Computed values

| Compound | Case | Method | Remark | Result |
|---|---|---|---|---|
| Si dangling bond (backed by three Si) with added H near the interface of HfO2/SiO2 on Si(001) | interface 4 (lower Si(001) face in contact with SiO₂), 0.7 Å into the Si | HISS | one site in one model; a lower structure may be missing; the same calculation in HSE06 missed its lab check | binding energy (positive if bound) relative to a free H atom (charge 0 before and after) 3.37 eV; binding energy (positive if bound) relative to a free H atom (Fermi level at the VBM of Si) 3.37 eV; binding energy (positive if bound) relative to a free H atom (Fermi level at mid-gap of Si) 3.37 eV; binding energy (positive if bound) relative to a free H atom (Fermi level at the CBM of Si) 3.07 eV |
| N_O with added H near the a-HfO₂/a-In₂O₃ interface | 0.6 Å into the a-In₂O₃ from interface 1 | hybrid DFT (HSE06) | one site in one model; includes a wider rearrangement of the stack; the passivant doesn't stay bonded at the defect; not checked against measurements | binding energy (positive if bound) relative to a free H atom (charge +3 before and after) 3.42 eV |
| N on Si's site with added H near the interface of SiO2 on Si0.75Ge0.25(001) strained to Si | located in Si₀.₇₅Ge₀.₂₅, interface 1 at a distance of 3.8 Å | hybrid DFT (HSE06) | one site in one model; the passivant doesn't stay bonded at the defect; not checked against measurements | binding energy (positive if bound) relative to a free H atom (charge 0 before and after) 2.98 eV; binding energy (positive if bound) relative to a free H atom (Fermi level at the VBM of Si0.75Ge0.25) 2.98 eV; binding energy (positive if bound) relative to a free H atom (Fermi level at mid-gap of Si0.75Ge0.25) 2.96 eV; binding energy (positive if bound) relative to a free H atom (Fermi level at the CBM of Si0.75Ge0.25) 2.50 eV |
| substitutional Al on the Si site with added H near the SiO₂/4H-SiC{0001} interface | 0.6 Å inside 4H-SiC from interface 1, SiO₂/4H-SiC on the (0001) Si face | DFT (r2SCAN) | one site in one model; its depth differs with its charge; not checked against measurements | binding energy (positive if bound) relative to a free H atom (charge 0 before and after) 3.61 eV; binding energy (positive if bound) relative to a free H atom (Fermi level at the VBM of 4H-SiC) 3.61 eV; binding energy (positive if bound) relative to a free H atom (Fermi level at mid-gap of 4H-SiC) 2.42 eV; binding energy (positive if bound) relative to a free H atom (Fermi level at the CBM of 4H-SiC) 1.12 eV |